Simulation summary

formula; symmetry; system; method; remark; result
rhombohedral In2Al2BAs5; R3m, rhombohedral; Hf_In center (site 2 of 2), substitution level 1/8; DFT-LDA; doubtful; "net spin magnetization integrated over the cell 0.005 μB; maximum site-projected spin moment 0.002 μB"
Mg2Zn5O7; R-3m; Al substituting for Zn (site 2 of 3), 20% Al; TPSS; doubtful; "net spin magnetization integrated over the cell 0.100 μB; maximum site-projected spin moment 0.031 μB"
trigonal SrH12O6Cl2; P321, trigonal; Te_Cl center, substitution level 1/4; PBEsol+SOC; doubtful: the moment doesn't fit the electron count, so bands are partly filled on this k-mesh; "net spin magnetization integrated over the cell 0.845 μB; maximum site-projected spin moment 0.356 μB; maximum absolute local orbital moment 0.034 μB"
trigonal Mo2SnS6; P3m1, trigonal; neutral V_S center (site 4 of 6), 36-atom supercell; rVV10; doubtful; "net spin magnetization integrated over the cell 0.111 μB; maximum site-projected spin moment 0.033 μB"
cinnabar-type mercuric oxide; -; As_O center, substitution level 1/12; PBEsol+SOC; -; "net spin magnetization integrated over the cell 0.994 μB; maximum site-projected spin moment 0.249 μB; maximum absolute local orbital moment 0.017 μB"
monoclinic NaCr5Se8; C2/m, monoclinic; neutral Se_i center, 28-atom supercell; DFT-LDA; -; "net spin magnetization integrated over the cell 30 μB; maximum site-projected spin moment 3.392 μB"
spinel nickel germanate; -; Zn_Ge center, substitution level 1/4; BEEF-vdW; -; "net spin magnetization integrated over the cell 14 μB; maximum site-projected spin moment 1.499 μB"
HfO2; Pca21; H substituting for O (4-fold site), 12.5% H; r²SCAN+rVV10; -; "net spin magnetization integrated over the cell 1 μB; maximum site-projected spin moment 0.197 μB"